HgAl2SnO6 in R-3
functional: SCAN+rVV10
E_form: -2.22 eV atom⁻¹

Ta4SnC2As in P-6m2, no. 187
functional: HSE06
remark: doubtful: it includes the strain energy of another functional's geometry
E_form: -0.59 eV atom⁻¹

NaSO2 in P2/c
functional: PBEsol
E_form: -1.51 eV atom⁻¹
measured: formation enthalpy -1.596 eV/atom (298 K)

TaSnPtS6 in Cm, sheet, 1 layer
functional: HSE06
remark: doubtful: it includes the strain energy of another functional's geometry
E_form: -0.61 eV atom⁻¹

Sc5AgSe6S2 in R3m, no. 160
functional: N12
E_form: -1.39 eV atom⁻¹

ordered Mg2In2.5Ga0.5 in P4/mmm, no. 123
functional: r2SCAN
E_form: -0.09 eV atom⁻¹

Nb3Ga2C in P4132
functional: PBEsol
E_form: -0.50 eV atom⁻¹

Sc5Ru4Au in P4/mmm, no. 123
functional: PET-OMat-S (machine-learned potential)
E_form: -0.61 eV atom⁻¹

Ti6WIr5 in Cmmm, no. 65
functional: HSE06
remark: doubtful: it includes the strain energy of another functional's geometry
E_form: -0.89 eV atom⁻¹

Pt8Ag in P-31m, no. 162
functional: r²SCAN+rVV10
remark: doubtful: it includes the strain energy of another functional's geometry
E_form: 0.01 eV atom⁻¹

YPdSn in P-62m, no. 189
functional: PET-OMAD-S (machine-learned potential)
E_form: -1.00 eV atom⁻¹

Cs3H2F in Immm, no. 71
functional: PBEsol
E_form: -1.02 eV atom⁻¹